First-principles data

Crystal  Symmetry  Case  Method  Remark  Result
baddeleyite-type hafnium(IV) oxide  -  interstitial tungsten, charge -3, spin 1/2, about C1 symmetry, nucleus: O with 3 Hf at 2.01 to 2.15 Å, 3.14 Å from the atom with the most spin  HSE06  this charge is never the stable one  isotropic ¹⁷O hyperfine coupling a -18.0 MHz; axial ¹⁷O hyperfine coupling b (A∥ = a + 2b) -5.32 MHz; quadrupole coupling eQVzz/h of ¹⁷O 1.32 MHz; field-gradient asymmetry η 0.69; net spin on the atom (in its Voronoi cell) 0.051 electrons; net s spin on the atom (in its PAW sphere) 0.002 electrons
sapphire (aluminum(III) oxide)  -  fluorine–vacancy complex (F_O–V_Al), charge 0, spin 1, about C1 symmetry, nucleus: O with 4 Al at 1.86 to 2.07 Å, 2.29 Å from the atom with the most spin  PBEsol on HSE06 geometries  -  isotropic ¹⁷O hyperfine coupling a -11.8 MHz; axial ¹⁷O hyperfine coupling b (A∥ = a + 2b) -12.4 MHz; quadrupole coupling eQVzz/h of ¹⁷O 3.25 MHz; net spin on the atom (in its Voronoi cell) 0.152 electrons
alpha-quartz SiO2  P3221  C on O's site next to C on Si's site, charge +1, spin 1/2, about C1 symmetry, nucleus: O with 1 C at 1.28 Å and 1 Si at 1.70 Å, 2.31 Å from the atom with the most spin  r2SCAN on HSE06 geometries  in a test radical the isotropic part was over 25% off the all-electron value  isotropic ¹⁷O hyperfine coupling a -27.9 MHz; axial ¹⁷O hyperfine coupling b (A∥ = a + 2b) -9.23 MHz